monoclinic ZrO2(-111) with a bridging hydroxyl coverage of 4.5 OH/nm², reaction O-H* + SiH(NMe2)3 → O-SiH(NMe2)2* + HNMe2 (first ligand exchange), in-plane supercell area 1.33 nm² by rev-vdW-DF2//r2SCAN+rVV10 (remark: not checked against measurements) -> reaction energy (from the separated reactants to the separated products) -0.50 eV, reaction energy (from the separated reactants to the separated products, at the best site found) -1.37 eV, reaction energy (from the separated reactants to the adsorbed products, before desorption) -0.97 eV, desorption energy of the gaseous product 0.47 eV
dried a-SiO2 with strained, exposed Si sites and 1.4 free OH/nm², reaction O-H* + PH3 → O-PH2* + H2, in-plane cell area 1.45 nm² by HSE06-D3(BJ)//r2SCAN+rVV10 (remark: not checked against measurements; one patch of a glass that a learned potential made; other bonds change too; the slab has a lower form) -> reaction energy (from the separated reactants to the adsorbed products) 0.14 eV, reaction energy (from the separated reactants to the separated products) 0.17 eV, desorption energy of the gaseous product 0.04 eV